DFT results

Task: estimate the DFT (r2SCAN) result for the (110) surface of SnO2 in Pbcn (ending in O over Sn, O and O).
Answer: displacement of surface oxygen atoms away from the middle of the slab 0.03 angstrom

Q: What does DFT (r2SCAN) give for the (101) surface of Ti2MnGa in P4/mmm (ending in half a plane of Mn over Ti)?
A: The displacement of surface manganese atoms away from the middle of the slab is -0.34 angstrom.

Q: What does r²SCAN+rVV10 give for a (10-11)-oriented surface of ZnLa3N in #167 (outermost layer half a plane of N, subsurface La)?
A: The displacement of surface nitrogen atoms away from the middle of the slab is -0.71 angstrom.

Task: estimate the DFT (r2SCAN) result for a (001)-oriented surface of AlPtY in #62 (outermost layer Y, subsurface Pt).
Answer: displacement of surface yttrium atoms away from the middle of the slab -0.06 angstrom

Task: estimate the DFT (r2SCAN) result for a (0001)-oriented surface of MgZn2-type Re2Sc (outermost layer half a plane of Re, subsurface Sc).
Answer: displacement of surface rhenium atoms away from the middle of the slab -0.28 angstrom

Q: What does DFT (r2SCAN) give for a (010)-oriented surface of BiGdO3 in #8 (outermost layer Gd, subsurface 2 O)?
A: The displacement of surface gadolinium atoms away from the middle of the slab is -0.24 angstrom.

Task: estimate the r²SCAN+rVV10 result for a (100)-oriented surface of C8H10K2N2Zn in #15 (outermost layer half a plane of K, subsurface H).
Answer: displacement of surface potassium atoms away from the middle of the slab -1.42 angstrom

Task: estimate the DFT (r2SCAN) result for a (10-1)-oriented surface of ordered Sc2Te0.5Se0.5 in #11 (outermost layer Te, subsurface Sc).
Answer: displacement of surface tellurium atoms away from the middle of the slab 0.06 angstrom

Task: estimate the r²SCAN+U result for the (0001) surface of Ba3NiSb2O9 in P63/mmc (ending in half a plane of Ni over BaO3).
Answer: displacement of surface nickel atoms away from the middle of the slab -0.61 angstrom

Task: estimate the DFT (r2SCAN) result for a (102)-oriented surface of silver sulphide in #63 (outermost layer Ag2S, subsurface Ag2S).
Answer: displacement of surface silver atoms away from the middle of the slab -0.30 angstrom and displacement of surface sulfur atoms away from the middle of the slab 0.50 angstrom

Task: estimate the DFT (r2SCAN) result for a (001)-oriented surface of Ti3Si in #86 (outermost layer Si (out of TiSi), subsurface Ti (out of TiSi) and Ti).
Answer: displacement of surface silicon atoms away from the middle of the slab -0.01 angstrom

Q: What does r²SCAN+rVV10 give for a (110)-oriented surface of MnK2S2 in #72 (outermost layer K, subsurface S)?
A: The displacement of surface potassium atoms away from the middle of the slab is -0.17 angstrom.

Q: What does DFT (r2SCAN) give for a (110)-oriented surface of AuBe5-type Ni5Zr in #216 (outermost layer half a plane of Ni, subsurface ZrNi3)?
A: The displacement of surface nickel atoms away from the middle of the slab is -0.13 angstrom.

Task: estimate the DFT (r2SCAN) result for a (100)-oriented surface of Ni4Zr2ScSi4 in #71 (outermost layer Ni4Zr2ScSi4, subsurface Ni4Zr2ScSi4).
Answer: displacement of surface scandium atoms away from the middle of the slab -0.06 angstrom, displacement of surface zirconium atoms away from the middle of the slab -0.04 angstrom, displacement of surface nickel atoms away from the middle of the slab -0.24 angstrom and displacement of surface silicon atoms away from the middle of the slab 0.12 angstrom

Q: What does DFT (r2SCAN) give for a (101)-oriented surface of Fe3Sc2Si5 in #128 (outermost layer ScSi, subsurface Si)?
A: The displacement of surface silicon atoms away from the middle of the slab is -0.02 angstrom and the displacement of surface scandium atoms away from the middle of the slab is -0.21 angstrom.

Q: What does r²SCAN+U+rVV10 give for a (010)-oriented surface of FeCs5O4 in #14 (outermost layer Cs, subsurface Cs and Cs) (remark: The ionisation energy lies outside the usual range, so it may be wrong)?
A: The displacement of surface cesium atoms away from the middle of the slab is -0.01 angstrom.

Task: estimate the DFT (r2SCAN) result for a (100)-oriented surface of BaZnC2N4 in #61 (outermost layer Zn, subsurface N).
Answer: displacement of surface zinc atoms away from the middle of the slab -0.59 angstrom

Task: estimate the DFT (r2SCAN) result for the (10-12) surface of hexagonal Li2O2 in P63/mmc (ending in O over Li).
Answer: displacement of surface oxygen atoms away from the middle of the slab -0.17 angstrom

Q: What does DFT (r2SCAN) give for the (010) surface of Dy2Al3Si2 in C2/m (ending in Dy2Al3Si2 over Dy2Al3Si2)?
A: The displacement of surface dysprosium atoms away from the middle of the slab is 0.03 angstrom and the displacement of surface silicon atoms away from the middle of the slab is 0.14 angstrom.

Q: What does r²SCAN+rVV10 give for a (010)-oriented surface of potassium binoxalate in #14 (outermost layer KO, subsurface O)?
A: The displacement of surface oxygen atoms away from the middle of the slab is 0.00 angstrom and the displacement of surface potassium atoms away from the middle of the slab is -0.15 angstrom.

Q: What does DFT (r2SCAN) give for a (01-1)-oriented surface of ordered In0.25Ga1.75O3 in #2 (outermost layer 4 Ga, subsurface O)?
A: The displacement of surface gallium atoms away from the middle of the slab is -0.64 angstrom.

Task: estimate the r²SCAN+rVV10 result for a (010)-oriented surface of strontium selenogallate in #66 (outermost layer half a plane of Sr, subsurface Se).
Answer: displacement of surface strontium atoms away from the middle of the slab -0.58 angstrom

Task: estimate the r²SCAN+rVV10 result for the (001) surface of Nb2PS10 in P21212 (ending in S over 2 S).
Answer: displacement of surface sulfur atoms away from the middle of the slab 0.01 angstrom

Q: What does r²SCAN+rVV10 give for a (010)-oriented surface of CdTmCsTe3 in #63 (outermost layer half a plane of Cs, subsurface 2 Te)?
A: The displacement of surface cesium atoms away from the middle of the slab is -0.34 angstrom.

Q: What does r²SCAN+rVV10 give for a (10-11)-oriented surface of Bi2Mg2Ba in #164 (outermost layer Mg, subsurface Bi)?
A: The displacement of surface magnesium atoms away from the middle of the slab is -0.52 angstrom.

Task: estimate the DFT (r2SCAN) result for a (001)-oriented surface of zirconium digermanide in #63 (outermost layer half a plane of ZrGe2, subsurface ZrGe2).
Answer: displacement of surface zirconium atoms away from the middle of the slab -0.19 angstrom

Task: estimate the DFT (r2SCAN) result for a (101)-oriented surface of MnCeAsO in #129 (outermost layer Ce, subsurface MnO).
Answer: displacement of surface cerium atoms away from the middle of the slab -0.23 angstrom

Q: What does DFT (r2SCAN) give for a (114)-oriented surface of InPd4Mg3 in #139 (outermost layer InPd4Mg3, subsurface InPd4Mg3)?
A: The displacement of surface palladium atoms away from the middle of the slab is -0.17 angstrom, the displacement of surface magnesium atoms away from the middle of the slab is 0.07 angstrom and the displacement of surface indium atoms away from the middle of the slab is 0.15 angstrom.

Task: estimate the DFT (r2SCAN) result for a (101)-oriented surface of ordered Ga0.5Al1.5O3 in #2 (outermost layer GaAl, subsurface 2 O).
Answer: displacement of surface gallium atoms away from the middle of the slab -0.56 angstrom and displacement of surface aluminum atoms away from the middle of the slab -0.66 angstrom

Q: What does r²SCAN+rVV10 give for a (210)-oriented surface of pyrite-type manganese ditelluride (outermost layer half a plane of Mn, subsurface Te)?
A: The displacement of surface manganese atoms away from the middle of the slab is -1.83 angstrom.

Q: What does r²SCAN+rVV10 give for a (130)-oriented surface of AlBiBa2S5 in #36 (outermost layer S, subsurface 2 S and S)?
A: The displacement of surface sulfur atoms away from the middle of the slab is -0.37 angstrom.

Task: estimate the r²SCAN+U result for a (001)-oriented surface of MoScSr4O8 in #10 (outermost layer 2 O, subsurface 2 Sr).
Answer: displacement of surface oxygen atoms away from the middle of the slab -0.05 angstrom